Simulation summary

single adsorbed ruthenium atom on (110)-oriented copper strained 3% in biaxial tension by r2SCAN+rVV10 (remark: this method missed its lab check on metal adatoms; one such structure, met by chance) => ΔE_ads relative to the free atom, after incorporation into or rearrangement of the surface -4.717 eV